Calculated properties

single interstitial Ru atom in a-ZrSiO₄, charge +3, Fermi level at mid-gap, mean over cells' lowest sites
functional: DFT (r2SCAN)
remark: not checked against measurements; a learned potential made the glass
solution energy relative to bulk Ru: 3.19 eV
solution energy relative to a free ruthenium atom: -3.08 eV

RhSi (Pnma), substitutional Zr impurity at the Rh site, rich limits set by the pure elements or spontaneous vacancies, ignoring other compounds
functional: DFT (r2SCAN)
remark: not checked against measurements; may not be converged with the cell's size
dissolution energy of Zr from bulk Zr (Rh-rich): 1.73 eV
dissolution energy of Zr from bulk Zr (Si-rich): 0.04 eV

La₂Si₂O₇ glass, one H2O molecule, at one cell's lowest site, centred 2.14 Å from the nearest atom of the undisturbed glass, closest contact H to O 1.52 Å
functional: PBE0-D3(BJ) on r2SCAN+rVV10 geometries
remark: not checked against measurements; a learned potential made the glass; bonds of the glass change; for the intact gas, which may also react with the glass; a lower site may be missing
insertion energy (from the gas phase, negative when bound): -0.94 eV

Ti₂CN (I4₁/amd), Cl trapped at a vacancy of C, Cl next to 6 Ti and 5 N and 7 C, one N atom moved from its own site to a site of C, including the vacancy's formation, Cl taken from Cl2 gas, removed C referred to the pure element
functional: r2SCAN+rVV10 on rescaled r2SCAN geometries
remark: not checked against measurements
E_sol (no ZPE): 1.63 eV
solution energy E_sol with r²SCAN ZPE: 1.68 eV